Calculated properties

## columbite nickel(II) niobate
vdW-DF2 results
remark: in its own antiferromagnetic order
net magnetic moment μ: 0.00 μ_B/atom